Relaxed structures from a DFT study of Mg substituting for Ru at the coincidence interface of RuAl(110) with O-terminated α-quartz SiO2(0001)

They can include metastable forms and reference structures, such as a clean host or a free molecule. Learned potentials proposed many of the starting structures, and made any amorphous part.

A slab (Al66MgO72Ru65Si30, net moment 2.9 μB), relaxed in r2SCAN with the first 38 atoms held:
234
Lattice="0 8.4365 0 -14.9137 0 0 0 0 36.77" pbc="T T F"
Si -7.204 1.386 15.148
Si -12.244 1.448 15.185
Si -4.684 5.603 15.159
Si -9.737 5.685 15.162
Si -14.626 5.866 15.25
Si -2.287 1.564 15.309
O -5.94 1.934 15.997
O -3.353 5.96 16.013
O -13.342 0.714 16.137
O -10.944 1.733 16.104
O -10.786 4.905 16.141
O -5.75 5.009 16.231
O -13.321 6.007 16.181
O -8.534 6.11 16.173
O -8.107 0.61 16.287
O -1.005 1.626 16.315
O -3.445 1.168 16.419
O -0.766 5.387 16.441
Al -2.356 5.418 17.439
Al -5.171 1.172 17.478
Al -14.395 1.254 17.497
Ru -10.044 3.383 17.598
Ru -6.549 3.363 17.613
Al -11.093 0.989 17.743
Al -8.234 5.227 17.739
Al -11.251 5.661 17.727
Ru -9.485 7.542 17.656
Ru -12.856 7.611 17.681
Ru -3.693 7.573 17.708
Al -8.305 1.555 17.815
Ru -0.801 3.388 17.809
Al -14.129 5.356 17.78
Ru -6.838 7.683 17.772
Al -2.236 1.227 17.909
Ru -3.743 3.349 17.896
Al -5.337 5.646 17.859
Ru -0.823 7.485 17.901
Ru -12.723 3.238 17.984
O -13.852 2.837 6.516
O -3.941 2.789 6.52
O -1.364 6.989 6.504
O -8.907 2.719 6.585
O -11.407 6.955 6.597
O -6.419 6.984 6.591
O -14.807 1.982 7.497
O -4.862 2.012 7.595
O -12.311 6.101 7.625
O -2.32 6.216 7.551
O -9.784 1.903 7.668
O -7.32 6.193 7.672
Si -13.894 3.188 8.094
Si -8.884 3.175 8.136
Si -3.903 3.238 8.072
Si -6.386 7.439 8.142
Si -1.37 7.436 8.057
Si -11.424 7.353 8.165
O -2.025 0.364 8.55
O -9.602 4.502 8.648
O -4.529 4.608 8.582
O -12.161 0.228 8.694
O -7.048 0.355 8.652
O -14.597 4.504 8.655
O -2.67 2.875 9.044
O -12.681 2.798 9.082
O -7.619 2.884 9.099
O -10.178 7.027 9.14
O -5.138 7.107 9.111
O -0.157 7.073 9.057
Si -2.125 1.497 9.686
Si -14.579 5.691 9.739
Si -4.607 5.716 9.746
Si -12.165 1.428 9.768
Si -7.102 1.506 9.776
Si -9.631 5.643 9.783
O -10.678 1.659 10.346
O -13.098 5.895 10.348
O -5.651 1.749 10.45
O -0.685 1.806 10.355
O -8.162 5.869 10.413
O -3.164 5.987 10.424
O -3.144 0.979 10.832
O -8.156 1.053 10.917
O -5.642 5.191 10.874
O -13.167 1.052 10.992
O -10.643 5.183 10.965
O -0.664 5.325 10.96
Si -4.581 1.187 11.531
Si -9.639 1.252 11.516
Si -7.1 5.387 11.537
Si -14.644 1.339 11.578
Si -12.115 5.462 11.56
Si -2.138 5.508 11.582
O -5.073 8.215 12.143
O -0.334 0.001 12.245
O -7.546 3.987 12.212
O -2.606 4.081 12.176
O -10.071 8.3 12.213
O -12.644 4.136 12.307
O -9.653 2.458 12.591
O -12.093 6.669 12.63
O -4.42 2.253 12.74
O -14.618 2.488 12.717
O -7.029 6.535 12.671
O -2.111 6.603 12.78
Si -8.616 3.459 13.312
Si -3.534 3.455 13.337
Si -6.039 7.633 13.307
Si -11.106 7.739 13.32
Si -13.642 3.555 13.438
Si -1.216 7.783 13.425
O -6.902 0.408 13.913
O -11.974 0.524 13.895
O -4.506 4.581 13.928
O -9.375 4.741 13.912
O -14.522 4.74 14.098
O -2.161 0.431 14.164
O -7.92 2.687 14.529
O -5.181 6.995 14.503
O -10.321 7.053 14.541
O -12.828 2.853 14.633
O -2.597 2.951 14.567
O -0.221 7.22 14.565
Ru -12.731 1.353 19.649
Ru -6.72 1.245 19.698
Ru -3.724 5.443 19.714
Ru -9.726 5.491 19.739
Ru -0.83 5.544 19.743
Ru -0.731 1.234 19.796
Ru -9.742 1.26 19.777
Ru -3.822 1.292 19.784
Al -8.243 3.375 19.76
Al -5.328 3.402 19.846
Ru -12.698 5.444 19.761
Ru -6.784 5.5 19.776
Al -11.22 7.583 19.753
Al -5.237 7.583 19.806
Al -14.318 3.424 19.927
Al -11.105 3.403 19.91
Al -2.229 3.352 19.891
Al -14.134 7.594 19.858
Al -8.267 7.598 19.862
Al -2.348 7.639 19.878
Al -8.219 1.25 21.876
Al -14.18 1.263 21.916
Al -11.243 1.28 21.895
Al -5.291 1.274 21.906
Al -2.277 1.26 21.896
Ru -12.712 3.381 21.921
Ru -9.697 3.366 21.937
Ru -6.778 3.383 21.894
Ru -3.777 3.369 21.914
Al -14.213 5.495 21.894
Al -11.208 5.477 21.904
Al -8.263 5.503 21.904
Al -5.246 5.478 21.868
Al -2.285 5.49 21.916
Ru -12.686 7.592 21.901
Ru -9.756 7.603 21.92
Ru -6.744 7.588 21.919
Ru -3.784 7.596 21.927
Ru -0.782 7.594 21.913
Ru -0.793 3.374 21.968
Ru -12.719 1.26 24.037
Ru -9.736 1.272 24.025
Ru -6.758 1.268 24.015
Ru -3.769 1.261 24.005
Ru -0.779 1.268 24.015
Al -14.167 3.372 24.033
Al -11.234 3.374 24.011
Al -8.218 3.378 24.034
Al -5.286 3.371 24
Al -2.297 3.376 24.027
Ru -12.725 5.486 24.03
Ru -9.74 5.475 24.039
Ru -6.742 5.482 24.002
Ru -3.779 5.49 24.009
Ru -0.774 5.48 24.016
Al -14.211 7.593 24.003
Al -8.255 7.59 24.025
Al -5.265 7.597 24.034
Al -2.253 7.59 24.036
Al -11.243 7.591 24.06
Al -8.225 1.237 26.083
Al -11.245 1.253 26.099
Al -5.262 1.262 26.112
Al -2.272 1.255 26.107
Ru -3.814 3.375 26.086
Ru -0.757 3.375 26.081
Al -11.255 5.498 26.099
Al -8.214 5.513 26.079
Al -5.266 5.487 26.116
Al -2.273 5.494 26.107
Ru -6.747 7.594 26.139
Ru -3.752 7.593 26.118
Al -14.215 1.274 26.154
Ru -12.614 3.375 26.224
Ru -9.684 3.376 26.188
Ru -6.81 3.374 26.198
Al -14.21 5.475 26.155
Ru -12.774 7.595 26.196
Ru -9.793 7.592 26.23
Ru -0.752 7.592 26.156
Al -2.285 3.374 27.989
Al -14.226 3.372 28.137
Ru -9.719 5.549 28.146
Ru -9.722 1.199 28.151
Al -5.254 3.375 28.166
Al -8.133 7.593 28.221
Al -5.223 7.592 28.156
Al -2.279 7.592 28.216
Ru -12.692 1.29 28.259
Ru -6.753 1.286 28.255
Ru -3.757 1.27 28.292
Ru -0.84 1.316 28.338
Ru -0.839 5.432 28.336
Ru -12.695 5.456 28.263
Ru -6.753 5.465 28.259
Ru -3.755 5.478 28.292
Ru -10.992 3.377 28.41
Ru -8.392 3.373 28.41
Ru -11.401 7.589 28.417
Mg -14.272 7.592 28.618
Al -5.258 1.286 30.138
Al -5.255 5.456 30.138
Al -8.3 1.394 30.181
Al -14.31 1.767 30.247
Al -2.332 1.946 30.237
Al -2.331 4.799 30.236
Al -14.314 4.975 30.248
Al -8.303 5.352 30.18
Ru -9.588 7.591 30.243
Al -11.172 1.185 30.277
Al -11.169 5.56 30.277
Ru -12.521 3.374 30.358

A slab (Al66MgO72Ru65Si30, net moment 3.1 μB), relaxed in r2SCAN with the first 38 atoms held:
234
Lattice="0 8.4365 0 -14.9137 0 0 0 0 36.77" pbc="T T F"
Si -7.204 1.386 15.148
Si -12.244 1.448 15.185
Si -4.684 5.603 15.159
Si -9.737 5.685 15.162
Si -14.626 5.866 15.25
Si -2.287 1.564 15.309
O -5.94 1.934 15.997
O -3.353 5.96 16.013
O -13.342 0.714 16.137
O -10.944 1.733 16.104
O -10.786 4.905 16.141
O -5.75 5.009 16.231
O -13.321 6.007 16.181
O -8.534 6.11 16.173
O -8.107 0.61 16.287
O -1.005 1.626 16.315
O -3.445 1.168 16.419
O -0.766 5.387 16.441
Al -2.356 5.418 17.439
Al -5.171 1.172 17.478
Al -14.395 1.254 17.497
Ru -10.044 3.383 17.598
Ru -6.549 3.363 17.613
Al -11.093 0.989 17.743
Al -8.234 5.227 17.739
Al -11.251 5.661 17.727
Ru -9.485 7.542 17.656
Ru -12.856 7.611 17.681
Ru -3.693 7.573 17.708
Al -8.305 1.555 17.815
Ru -0.801 3.388 17.809
Al -14.129 5.356 17.78
Ru -6.838 7.683 17.772
Al -2.236 1.227 17.909
Ru -3.743 3.349 17.896
Al -5.337 5.646 17.859
Ru -0.823 7.485 17.901
Ru -12.723 3.238 17.984
O -13.85 2.838 6.516
O -3.939 2.79 6.519
O -1.363 6.989 6.504
O -8.907 2.719 6.586
O -11.407 6.955 6.597
O -6.419 6.983 6.592
O -14.806 1.983 7.495
O -2.321 6.218 7.55
O -4.861 2.014 7.594
O -12.311 6.102 7.625
O -9.784 1.904 7.669
O -7.321 6.193 7.674
Si -13.893 3.189 8.093
Si -8.885 3.176 8.137
Si -3.903 3.24 8.072
Si -6.386 7.439 8.142
Si -1.37 7.438 8.056
Si -11.424 7.354 8.165
O -2.024 0.366 8.548
O -9.602 4.502 8.648
O -4.529 4.61 8.581
O -12.161 0.229 8.693
O -7.047 0.357 8.65
O -14.597 4.505 8.654
O -2.671 2.877 9.045
O -12.68 2.799 9.082
O -7.62 2.885 9.1
O -10.179 7.028 9.141
O -5.138 7.108 9.112
O -0.158 7.074 9.058
Si -2.125 1.498 9.685
Si -14.579 5.692 9.739
Si -4.608 5.717 9.746
Si -12.165 1.428 9.768
Si -7.102 1.506 9.776
Si -9.632 5.644 9.783
O -10.678 1.659 10.346
O -13.098 5.896 10.348
O -5.651 1.749 10.45
O -0.686 1.807 10.356
O -8.163 5.869 10.413
O -3.164 5.987 10.424
O -3.145 0.978 10.83
O -8.156 1.051 10.915
O -5.642 5.191 10.874
O -13.168 1.053 10.991
O -10.643 5.183 10.965
O -0.664 5.325 10.96
Si -4.581 1.188 11.531
Si -9.639 1.252 11.515
Si -7.1 5.387 11.537
Si -14.644 1.339 11.578
Si -12.116 5.462 11.56
Si -2.138 5.508 11.582
O -5.073 8.215 12.143
O -0.334 0.001 12.245
O -7.545 3.987 12.212
O -2.606 4.081 12.176
O -10.071 8.3 12.213
O -12.645 4.136 12.306
O -9.652 2.458 12.59
O -12.093 6.668 12.631
O -4.419 2.253 12.739
O -14.618 2.488 12.718
O -7.029 6.535 12.671
O -2.111 6.603 12.78
Si -8.616 3.459 13.312
Si -3.534 3.455 13.337
Si -6.039 7.633 13.307
Si -11.106 7.739 13.32
Si -13.642 3.555 13.438
Si -1.216 7.783 13.425
O -6.902 0.408 13.913
O -11.974 0.524 13.894
O -4.506 4.581 13.928
O -9.375 4.741 13.912
O -14.522 4.741 14.098
O -2.16 0.431 14.164
O -7.92 2.687 14.529
O -5.181 6.995 14.503
O -10.321 7.053 14.541
O -12.827 2.853 14.633
O -2.597 2.951 14.567
O -0.221 7.22 14.566
Ru -6.721 1.248 19.703
Ru -12.731 1.351 19.65
Ru -3.726 5.443 19.714
Ru -9.726 5.492 19.738
Ru -0.83 5.54 19.741
Ru -0.731 1.233 19.794
Ru -9.742 1.259 19.777
Ru -3.823 1.29 19.784
Al -8.247 3.376 19.76
Al -5.326 3.401 19.846
Ru -12.698 5.442 19.761
Ru -6.783 5.498 19.778
Al -11.222 7.583 19.751
Al -5.24 7.585 19.8
Al -14.313 3.422 19.931
Al -11.106 3.402 19.913
Al -2.232 3.351 19.893
Al -14.139 7.592 19.855
Al -8.26 7.599 19.855
Al -2.346 7.637 19.88
Al -14.178 1.266 21.917
Al -11.239 1.275 21.894
Al -8.216 1.251 21.874
Al -5.296 1.273 21.911
Al -2.283 1.257 21.89
Ru -12.704 3.38 21.934
Ru -9.7 3.364 21.947
Ru -6.779 3.381 21.898
Ru -3.782 3.368 21.919
Al -14.211 5.489 21.895
Al -11.203 5.478 21.903
Al -8.26 5.499 21.902
Al -5.252 5.475 21.874
Al -2.291 5.489 21.909
Ru -12.692 7.59 21.892
Ru -9.746 7.602 21.905
Ru -6.744 7.586 21.921
Ru -3.793 7.594 21.922
Ru -0.779 7.592 21.912
Ru -0.795 3.373 21.968
Ru -12.707 1.247 24.037
Ru -9.724 1.264 24.02
Ru -6.767 1.257 24.023
Ru -3.776 1.264 24.003
Ru -0.788 1.258 24.006
Al -14.17 3.371 24.03
Al -8.219 3.377 24.034
Al -5.304 3.37 24.012
Al -2.292 3.373 24.027
Ru -12.712 5.496 24.028
Ru -9.728 5.483 24.034
Ru -6.752 5.492 24.01
Ru -3.785 5.483 24.007
Ru -0.785 5.487 24.007
Al -14.217 7.591 24.017
Al -11.219 7.591 24.012
Al -8.263 7.589 24.032
Al -5.262 7.595 24.039
Al -2.273 7.589 24.021
Al -11.217 3.373 24.055
Al -14.238 1.28 26.093
Al -11.203 1.276 26.098
Al -8.256 1.252 26.134
Al -5.253 1.254 26.122
Al -2.273 1.253 26.095
Ru -3.806 3.373 26.075
Ru -0.761 3.374 26.103
Al -14.233 5.464 26.094
Al -11.214 5.469 26.098
Al -8.246 5.492 26.13
Al -5.258 5.49 26.124
Al -2.273 5.492 26.096
Ru -6.757 7.592 26.122
Ru -3.74 7.59 26.129
Ru -12.664 3.37 26.244
Ru -9.695 3.375 26.18
Ru -6.778 3.371 26.157
Ru -12.777 7.592 26.198
Ru -9.844 7.588 26.22
Ru -0.74 7.589 26.201
Al -2.308 3.372 27.982
Al -5.226 3.372 28.15
Al -8.25 7.591 28.143
Ru -12.733 1.324 28.153
Al -14.338 3.371 28.244
Ru -12.736 5.42 28.155
Al -5.237 7.591 28.157
Ru -9.76 1.239 28.257
Ru -6.74 1.222 28.283
Ru -3.724 1.261 28.308
Ru -0.816 1.253 28.277
Ru -9.759 5.506 28.255
Ru -6.74 5.523 28.283
Ru -3.726 5.483 28.308
Ru -0.815 5.49 28.281
Al -2.251 7.589 28.254
Ru -11.053 3.375 28.413
Ru -14.09 7.591 28.423
Ru -11.471 7.588 28.419
Mg -8.2 3.373 28.586
Al -5.241 1.278 30.135
Al -5.242 5.46 30.135
Al -8.137 0.775 30.249
Al -14.171 1.196 30.169
Al -2.239 1.97 30.221
Al -2.243 4.771 30.22
Al -14.17 5.545 30.172
Al -8.135 5.971 30.249
Al -11.273 1.331 30.281
Ru -12.829 3.371 30.253
Al -11.273 5.412 30.281
Ru -9.908 7.59 30.347

A slab (Al66MgO72Ru65Si30, net moment 1.8 μB), relaxed in r2SCAN with the first 38 atoms held:
234
Lattice="0 8.4365 0 -14.9137 0 0 0 0 36.77" pbc="T T F"
Si -7.204 1.386 15.148
Si -12.244 1.448 15.185
Si -4.684 5.603 15.159
Si -9.737 5.685 15.162
Si -14.626 5.866 15.25
Si -2.287 1.564 15.309
O -5.94 1.934 15.997
O -3.353 5.96 16.013
O -13.342 0.714 16.137
O -10.944 1.733 16.104
O -10.786 4.905 16.141
O -5.75 5.009 16.231
O -13.321 6.007 16.181
O -8.534 6.11 16.173
O -8.107 0.61 16.287
O -1.005 1.626 16.315
O -3.445 1.168 16.419
O -0.766 5.387 16.441
Al -2.356 5.418 17.439
Al -5.171 1.172 17.478
Al -14.395 1.254 17.497
Ru -10.044 3.383 17.598
Ru -6.549 3.363 17.613
Al -11.093 0.989 17.743
Al -8.234 5.227 17.739
Al -11.251 5.661 17.727
Ru -9.485 7.542 17.656
Ru -12.856 7.611 17.681
Ru -3.693 7.573 17.708
Al -8.305 1.555 17.815
Ru -0.801 3.388 17.809
Al -14.129 5.356 17.78
Ru -6.838 7.683 17.772
Al -2.236 1.227 17.909
Ru -3.743 3.349 17.896
Al -5.337 5.646 17.859
Ru -0.823 7.485 17.901
Ru -12.723 3.238 17.984
O -13.85 2.838 6.516
O -3.941 2.789 6.521
O -1.364 6.989 6.505
O -8.908 2.719 6.586
O -11.407 6.955 6.597
O -6.419 6.985 6.592
O -14.807 1.984 7.496
O -4.862 2.013 7.596
O -12.311 6.102 7.625
O -2.321 6.218 7.552
O -9.785 1.904 7.67
O -7.321 6.194 7.673
Si -13.894 3.189 8.094
Si -8.885 3.176 8.137
Si -3.904 3.24 8.073
Si -6.386 7.44 8.143
Si -1.371 7.438 8.057
Si -11.424 7.354 8.165
O -2.024 0.367 8.549
O -9.603 4.503 8.648
O -4.53 4.609 8.582
O -12.162 0.229 8.693
O -7.047 0.357 8.652
O -14.597 4.506 8.655
O -2.671 2.877 9.045
O -12.681 2.799 9.083
O -7.62 2.885 9.101
O -10.179 7.028 9.141
O -5.139 7.108 9.113
O -0.158 7.075 9.058
Si -2.125 1.498 9.686
Si -14.579 5.693 9.74
Si -4.608 5.717 9.746
Si -12.166 1.428 9.769
Si -7.103 1.506 9.776
Si -9.632 5.644 9.784
O -10.679 1.66 10.346
O -13.098 5.897 10.349
O -0.686 1.807 10.356
O -8.163 5.869 10.413
O -3.164 5.987 10.425
O -5.652 1.749 10.45
O -3.145 0.978 10.831
O -8.156 1.052 10.916
O -5.642 5.191 10.875
O -13.168 1.052 10.992
O -10.643 5.183 10.966
O -0.664 5.326 10.96
Si -4.582 1.187 11.531
Si -9.639 1.252 11.516
Si -7.1 5.387 11.538
Si -14.644 1.339 11.579
Si -12.116 5.461 11.561
Si -2.138 5.508 11.582
O -5.074 8.215 12.143
O -0.335 0.001 12.245
O -7.546 3.987 12.212
O -2.606 4.081 12.176
O -10.072 8.3 12.213
O -12.646 4.135 12.306
O -9.653 2.457 12.591
O -12.093 6.667 12.632
O -4.419 2.252 12.74
O -14.619 2.487 12.719
O -7.03 6.534 12.672
O -2.111 6.602 12.781
Si -8.616 3.459 13.312
Si -3.534 3.455 13.337
Si -6.039 7.633 13.307
Si -11.106 7.739 13.321
Si -13.642 3.555 13.438
Si -1.216 7.783 13.425
O -6.902 0.408 13.913
O -11.974 0.524 13.894
O -4.506 4.581 13.928
O -9.375 4.741 13.912
O -14.522 4.74 14.098
O -2.161 0.431 14.164
O -7.92 2.687 14.529
O -5.181 6.995 14.503
O -10.321 7.054 14.542
O -12.827 2.854 14.633
O -2.596 2.951 14.567
O -0.221 7.22 14.565
Ru -6.721 1.248 19.701
Ru -12.732 1.352 19.65
Ru -3.724 5.443 19.713
Ru -9.726 5.491 19.737
Ru -0.829 5.543 19.744
Ru -0.731 1.231 19.796
Ru -9.742 1.259 19.777
Ru -3.823 1.29 19.783
Al -8.248 3.375 19.758
Al -5.325 3.401 19.845
Ru -12.699 5.442 19.763
Ru -6.784 5.498 19.776
Al -11.222 7.583 19.754
Al -5.24 7.584 19.802
Al -14.318 3.423 19.928
Al -11.107 3.402 19.912
Al -2.228 3.351 19.891
Al -14.135 7.592 19.858
Al -8.263 7.599 19.857
Al -2.343 7.638 19.879
Al -8.22 1.248 21.878
Al -14.181 1.264 21.924
Al -11.24 1.279 21.897
Al -5.291 1.273 21.91
Al -2.28 1.257 21.894
Ru -12.716 3.379 21.925
Ru -9.697 3.364 21.936
Ru -6.779 3.382 21.887
Ru -3.776 3.368 21.911
Al -14.213 5.49 21.903
Al -11.207 5.474 21.905
Al -8.264 5.502 21.905
Al -5.247 5.477 21.873
Al -2.289 5.49 21.914
Ru -12.69 7.591 21.903
Ru -9.752 7.601 21.912
Ru -6.745 7.586 21.919
Ru -3.787 7.594 21.917
Ru -0.777 7.592 21.915
Ru -0.796 3.373 21.97
Ru -12.712 1.237 24.045
Ru -9.731 1.284 24.029
Ru -6.761 1.266 24.022
Ru -3.769 1.264 24.008
Ru -0.791 1.258 24.018
Al -14.168 3.372 24.033
Al -11.252 3.373 24.007
Al -8.212 3.377 24.024
Al -5.285 3.371 23.984
Al -2.3 3.374 24.029
Ru -12.717 5.507 24.038
Ru -9.734 5.463 24.041
Ru -6.747 5.484 24.008
Ru -3.778 5.485 24.012
Ru -0.787 5.488 24.019
Al -14.215 7.592 24.034
Al -11.208 7.591 24.038
Al -8.273 7.59 24.023
Al -5.246 7.595 24.022
Al -2.272 7.589 24.023
Al -8.255 1.231 26.101
Al -14.238 1.285 26.099
Al -11.198 1.263 26.097
Al -5.247 1.258 26.117
Al -2.281 1.254 26.118
Ru -3.825 3.375 26.085
Ru -0.773 3.375 26.1
Al -14.233 5.462 26.1
Al -11.209 5.484 26.096
Al -8.244 5.518 26.095
Al -5.252 5.49 26.12
Al -2.282 5.494 26.118
Ru -6.73 7.593 26.095
Ru -3.738 7.592 26.137
Ru -12.624 3.372 26.236
Ru -9.719 3.376 26.183
Ru -6.812 3.373 26.177
Ru -0.742 7.592 26.202
Ru -12.747 7.592 26.297
Ru -9.823 7.59 26.253
Al -2.322 3.373 27.985
Ru -12.72 1.345 28.133
Ru -12.721 5.401 28.135
Al -8.105 7.593 28.12
Ru -6.763 1.278 28.219
Al -14.331 3.373 28.198
Al -5.259 3.374 28.168
Ru -6.765 5.47 28.222
Al -5.235 7.592 28.167
Ru -9.716 1.134 28.277
Ru -3.757 1.267 28.339
Ru -0.813 1.266 28.296
Ru -8.371 3.372 28.296
Ru -3.757 5.481 28.34
Ru -0.813 5.48 28.296
Ru -9.717 5.611 28.27
Al -2.253 7.591 28.26
Ru -11.01 3.374 28.412
Ru -14.12 7.592 28.455
Ru -11.474 7.591 28.5
Al -5.334 1.294 30.144
Al -5.335 5.448 30.144
Al -14.129 1.099 30.179
Al -11.302 1.461 30.209
Al -8.194 1.86 30.24
Al -2.256 1.964 30.222
Ru -12.915 3.372 30.236
Al -2.255 4.778 30.222
Al -8.2 4.886 30.241
Al -11.3 5.283 30.209
Al -14.13 5.644 30.179
Mg -9.6 7.591 30.489

A slab (Al66MgO72Ru65Si30, net moment 1 μB), relaxed in r2SCAN with the first 38 atoms held:
234
Lattice="0 8.4365 0 -14.9137 0 0 0 0 36.77" pbc="T T F"
Si -7.204 1.386 15.148
Si -12.244 1.448 15.185
Si -4.684 5.603 15.159
Si -9.737 5.685 15.162
Si -14.626 5.866 15.25
Si -2.287 1.564 15.309
O -5.94 1.934 15.997
O -3.353 5.96 16.013
O -13.342 0.714 16.137
O -10.944 1.733 16.104
O -10.786 4.905 16.141
O -5.75 5.009 16.231
O -13.321 6.007 16.181
O -8.534 6.11 16.173
O -8.107 0.61 16.287
O -1.005 1.626 16.315
O -3.445 1.168 16.419
O -0.766 5.387 16.441
Al -2.356 5.418 17.439
Al -5.171 1.172 17.478
Al -14.395 1.254 17.497
Ru -10.044 3.383 17.598
Ru -6.549 3.363 17.613
Al -11.093 0.989 17.743
Al -8.234 5.227 17.739
Al -11.251 5.661 17.727
Ru -9.485 7.542 17.656
Ru -12.856 7.611 17.681
Ru -3.693 7.573 17.708
Al -8.305 1.555 17.815
Ru -0.801 3.388 17.809
Al -14.129 5.356 17.78
Ru -6.838 7.683 17.772
Al -2.236 1.227 17.909
Ru -3.743 3.349 17.896
Al -5.337 5.646 17.859
Ru -0.823 7.485 17.901
Ru -12.723 3.238 17.984
O -13.852 2.837 6.516
O -3.941 2.789 6.52
O -1.364 6.989 6.504
O -8.907 2.719 6.585
O -11.407 6.955 6.597
O -6.419 6.984 6.591
O -14.807 1.982 7.497
O -4.862 2.012 7.595
O -12.311 6.101 7.625
O -2.32 6.216 7.551
O -9.784 1.903 7.668
O -7.32 6.193 7.672
Si -13.894 3.188 8.094
Si -8.884 3.175 8.136
Si -3.903 3.238 8.072
Si -6.386 7.439 8.142
Si -1.37 7.436 8.057
Si -11.424 7.353 8.165
O -2.025 0.364 8.55
O -9.602 4.502 8.648
O -4.529 4.608 8.582
O -12.161 0.228 8.694
O -7.048 0.355 8.652
O -14.597 4.504 8.655
O -2.67 2.875 9.044
O -12.681 2.798 9.082
O -7.619 2.884 9.099
O -10.178 7.027 9.14
O -5.138 7.107 9.111
O -0.157 7.073 9.057
Si -2.125 1.497 9.686
Si -14.579 5.691 9.739
Si -4.607 5.716 9.746
Si -12.165 1.428 9.768
Si -7.102 1.506 9.776
Si -9.631 5.643 9.783
O -10.678 1.659 10.346
O -13.098 5.895 10.348
O -5.651 1.749 10.45
O -0.685 1.806 10.355
O -8.162 5.869 10.413
O -3.164 5.987 10.424
O -3.144 0.979 10.832
O -8.156 1.053 10.917
O -5.642 5.191 10.874
O -13.167 1.052 10.992
O -10.643 5.183 10.965
O -0.664 5.325 10.96
Si -4.581 1.187 11.531
Si -9.639 1.252 11.516
Si -7.1 5.387 11.537
Si -14.644 1.339 11.578
Si -12.115 5.462 11.56
Si -2.138 5.508 11.582
O -5.073 8.215 12.143
O -0.334 0.001 12.245
O -7.546 3.987 12.212
O -2.606 4.081 12.176
O -10.071 8.3 12.213
O -12.644 4.136 12.307
O -9.653 2.458 12.591
O -12.093 6.669 12.63
O -4.42 2.253 12.74
O -14.618 2.488 12.717
O -7.029 6.535 12.671
O -2.111 6.603 12.78
Si -8.616 3.459 13.312
Si -3.534 3.455 13.337
Si -6.039 7.633 13.307
Si -11.106 7.739 13.32
Si -13.642 3.555 13.438
Si -1.216 7.783 13.425
O -6.902 0.408 13.913
O -11.974 0.524 13.895
O -4.506 4.581 13.928
O -9.375 4.741 13.912
O -14.522 4.74 14.098
O -2.161 0.431 14.164
O -7.92 2.687 14.529
O -5.181 6.995 14.503
O -10.321 7.053 14.541
O -12.828 2.853 14.633
O -2.597 2.951 14.567
O -0.221 7.22 14.565
Ru -12.731 1.353 19.649
Ru -6.72 1.245 19.698
Ru -3.724 5.443 19.714
Ru -9.726 5.491 19.739
Ru -0.83 5.544 19.743
Ru -0.731 1.234 19.796
Ru -9.742 1.26 19.777
Ru -3.822 1.292 19.784
Al -8.243 3.375 19.76
Al -5.328 3.402 19.846
Ru -12.698 5.444 19.761
Ru -6.784 5.5 19.776
Al -11.22 7.583 19.753
Al -5.237 7.583 19.806
Al -14.318 3.424 19.927
Al -11.105 3.403 19.91
Al -2.229 3.352 19.891
Al -14.134 7.594 19.858
Al -8.267 7.598 19.862
Al -2.348 7.639 19.878
Al -8.219 1.25 21.876
Al -14.18 1.263 21.916
Al -11.243 1.28 21.895
Al -5.291 1.274 21.906
Al -2.277 1.26 21.896
Ru -12.712 3.381 21.921
Ru -9.697 3.366 21.937
Ru -6.778 3.383 21.894
Ru -3.777 3.369 21.914
Al -14.213 5.495 21.894
Al -11.208 5.477 21.904
Al -8.263 5.503 21.904
Al -5.246 5.478 21.868
Al -2.285 5.49 21.916
Ru -12.686 7.592 21.901
Ru -9.756 7.603 21.92
Ru -6.744 7.588 21.919
Ru -3.784 7.596 21.927
Ru -0.782 7.594 21.913
Ru -0.793 3.374 21.968
Ru -12.719 1.26 24.037
Ru -9.736 1.272 24.025
Ru -6.758 1.268 24.015
Ru -3.769 1.261 24.005
Ru -0.779 1.268 24.015
Al -14.167 3.372 24.033
Al -11.234 3.374 24.011
Al -8.218 3.378 24.034
Al -5.286 3.371 24
Al -2.297 3.376 24.027
Ru -12.725 5.486 24.03
Ru -9.74 5.475 24.039
Ru -6.742 5.482 24.002
Ru -3.779 5.49 24.009
Ru -0.774 5.48 24.016
Al -14.211 7.593 24.003
Al -8.255 7.59 24.025
Al -5.265 7.597 24.034
Al -2.253 7.59 24.036
Al -11.243 7.591 24.06
Al -8.225 1.237 26.083
Al -11.245 1.253 26.099
Al -5.262 1.262 26.112
Al -2.272 1.255 26.107
Ru -3.814 3.375 26.086
Ru -0.757 3.375 26.081
Al -11.255 5.498 26.099
Al -8.214 5.513 26.079
Al -5.266 5.487 26.116
Al -2.273 5.494 26.107
Ru -6.747 7.594 26.139
Ru -3.752 7.593 26.118
Al -14.215 1.274 26.154
Ru -12.614 3.375 26.224
Ru -9.684 3.376 26.188
Ru -6.81 3.374 26.198
Al -14.21 5.475 26.155
Ru -12.774 7.595 26.196
Ru -9.793 7.592 26.23
Ru -0.752 7.592 26.156
Al -2.285 3.374 27.989
Al -14.226 3.372 28.137
Ru -9.719 5.549 28.146
Ru -9.722 1.199 28.151
Al -5.254 3.375 28.166
Al -8.133 7.593 28.221
Al -5.223 7.592 28.156
Al -2.279 7.592 28.216
Ru -12.692 1.29 28.259
Ru -6.753 1.286 28.255
Ru -3.757 1.27 28.292
Ru -0.84 1.316 28.338
Ru -0.839 5.432 28.336
Ru -12.695 5.456 28.263
Ru -6.753 5.465 28.259
Ru -3.755 5.478 28.292
Ru -10.992 3.377 28.41
Ru -8.392 3.373 28.41
Ru -11.401 7.589 28.417
Mg -14.272 7.592 28.618
Al -5.258 1.286 30.138
Al -5.255 5.456 30.138
Al -8.3 1.394 30.181
Al -14.31 1.767 30.247
Al -2.332 1.946 30.237
Al -2.331 4.799 30.236
Al -14.314 4.975 30.248
Al -8.303 5.352 30.18
Ru -9.588 7.591 30.243
Al -11.172 1.185 30.277
Al -11.169 5.56 30.277
Ru -12.521 3.374 30.358
